{"compound": "fluorinated (001) surface of monoclinic HfO₂ with a bridging F coverage of 7.6 nm⁻²", "system": "surface Hf atom (bonded to 4 O, 2 F and H; 1.1 Å below the adsorbate-free surface's top heavy atom) beside intact adsorbed Si2H6, coverage 0.95 per nm²", "method": "HSE06 ΔSCF on r2SCAN+rVV10 geometries", "remark": "its lab check passed, but had no case like this; one of several forms of this termination; the surface is metastable, as it has a lower form; its calibration, in a metal, may not carry over; less sure for a transition metal in a compound", "Hf 4f7/2 core-level binding energy (CLBE, from the surface's pre-adsorption vacuum level, aligned to one measured peak) [eV]": 22.69}
{"compound": "clean NiSi(010) (Pnma setting, b the shortest axis)", "system": "Hf atom (in HfI2; bonded to 2 I, and to 3 Si and 3 Ni of the surface) of reacted HfI4 (split into HfI2 (on Ni and Si), I (on Ni) and I (on Si)), coverage 0.89 per nm²", "method": "RPBE ΔSCF on r2SCAN+rVV10 geometries", "remark": "its lab check passed, but had no case like this; the thin slab distorts; the surface is metastable, as it has a lower form; its calibration, in a metal, may not carry over; other products may be lower; less sure for a transition metal in a compound", "Hf 4f7/2 core-level binding energy relative to E_F (calibrated against one experimental peak) [eV]": 14.86}
{"compound": "hydroxylated (001) surface of monoclinic ZrO₂ with 7.5 bridging OH groups per nm²", "system": "Hf atom (in C4H13HfN2O; bonded to 2 N and O, and to 3 O of the surface) of the adsorbed product of the step O-Hf(NMe2)3* + H2O → O-Hf(NMe2)2(OH)* + HNMe2 (earlier: Hf(NMe2)4 binds at O-H and loses NMe2 as HNMe2), coverage 0.93 per nm²", "method": "HSE06 ΔSCF on r2SCAN+rVV10 geometries", "remark": "its lab check passed, but had no case like this; its calibration, in a metal, may not carry over; the product may have lower forms; less sure for a transition metal in a compound", "Hf 4f7/2 core-level binding energy (CLBE, from the surface's pre-adsorption vacuum level, aligned to one measured peak) [eV]": 20.67}